Computed values

[PET-OMAD-S+D3(BJ) (machine-learned potential)] ordered Al0.5Ga0.5N (space group P4/nmm), periodic 4/4 multilayer: volume = 8.7 Å³ per atom
[r²SCAN] PrNiB2 (space group Amm2) (remark: not the ground state): calculated band gap = 0.00 eV
[PBEsol] SiGe (space group P3m1), +1.5% biaxial strain in the (0001) plane: energy relative to the unstrained cell = 5.736 meV/atom, mean in-plane stress, positive in tension = 2.804 GPa
[HSE06] Cu2Al3 (space group P-3m1): volume = 14.8 Å³ per atom
[PBEsol+DMFT] MoAl (space group Fd-3m): largest lasting moment of a d shell in the paramagnet = 0.065 μB, largest instantaneous moment of a d shell = 1.726 μB, mass enhancement of the quasiparticles = 1.088
[r²SCAN] ordered Ca2NCl0.5I0.5 (space group R-3m), (11-20) in-plane biaxial strain of -2.4%: energy relative to the unstrained cell = 10.07 meV/atom, mean in-plane stress, positive in tension = -3.357 GPa
[PBEsol] NaBaTi2O6 (space group P4/mmm): calculated band gap = 0.00 eV
[WC] fcc copper: density of states within about 0.2 eV of the Fermi level = 0.300 states/eV per atom, mean Fermi velocity = 10.85 10⁵ m/s, Drude plasma energy (mean over directions) = 9.046 eV, resistivity times mean free path, ρλ (mean over directions) = 6.564 10⁻¹⁶ Ω m² [experiment: plasma energy = 9.3 eV (bulk, Drude parameter)]
[PBEsol on HSE06 bands + SOC] AlBN2 (space group Pmn21), (100) in-plane biaxial strain of +1%: electron mobility at 300 K (mean over directions) = 195.3 cm²/(V s), electron mobility at 300 K (in the strained plane, on average) = 201.3 cm²/(V s), electron mobility at 300 K (normal to the strained plane) = 183.3 cm²/(V s), hole mobility at 300 K (mean over directions) = 62.13 cm²/(V s), hole mobility at 300 K (in the strained plane, on average) = 25.15 cm²/(V s), hole mobility at 300 K (normal to the strained plane) = 136.1 cm²/(V s)
[r²SCAN] Ge3C (space group R3m) (remark: doubtful: the average over energy may be far from the value at the Fermi level itself, and can even change the other way): density of states within about 0.2 eV of the Fermi level = 0.107 states/eV per atom
[r²SCAN] V2Ru2Pt3Au (space group Fmmm) (remark: doubtful): volume = 14.6 Å³ per atom
[WC] Sn2Te5 (space group C2/m): hole mass (harmonic mean over directions) = 0.117 m_e
[MACE-MPA-0 (machine-learned potential)] ordered MgBiS2Br0.5Cl0.5 (space group Cm): bulk modulus = 36 GPa
[PBEsol] HfRhPdSn (space group F-43m): bulk modulus = 182 GPa
[r²SCAN] Co7In (space group Fm-3m): density of states within about 0.2 eV of the Fermi level = 0.836 states/eV per atom, spin polarisation near the Fermi level = -64.60 %, largest spin moment on one atom = 1.938 μB
[HSE06] Cs2PbF2At2 (space group I4/mmm), under 1.5 GPa: volume = 33.7 Å³ per atom
[PBEsol] Mg2CoPtCu4 (space group I4/mmm) (remark: not the ground state): net moment = 0.11 μB per atom
[rVV10] ordered InSe0.75S0.25 (space group R3m), (0001) in-plane biaxial strain of +1%: lowest optical phonon at the zone centre (negative if imaginary) = 20.27 cm⁻¹
[DD-PBE0] ordered AlAs0.5Sb0.5 (space group P-4m2), uniaxially strained by -1.5% along [110]: calculated band gap = 1.10 eV
[PBEsol] InPS2Se2 (space group P1): volume = 25.6 Å³ per atom
[PBEsol] Cd2MnS3 (space group P63mc) (remark: not the ground state): hole mass (harmonic mean over directions) = 0.401 m_e, shear modulus (Hill average) = 16.56 GPa, Young's modulus (Hill average) = 45.67 GPa, elastic constant C11 = 86.17 GPa, elastic constant C12 = 54.28 GPa, elastic constant C13 = 46.89 GPa
[PBEsol+DMFT] K2TlVSe4 (space group I-42m), +2% uniaxial strain along [001], other dimensions held: largest lasting moment of a d shell in the paramagnet = 0.022 μB, largest instantaneous moment of a d shell = 1.734 μB
[r2SCAN+D4+SOC] RbMgH2F (space group P4/mmm), uniaxially strained by +0.75% along [110]: volume = 13.6 Å³ per atom
[r2SCAN+SOC] CsMgZn3Bi3 (space group Pmm2) (remark: doubtful: it includes the strain energy of another functional's geometry): energy of formation = -0.17 eV per atom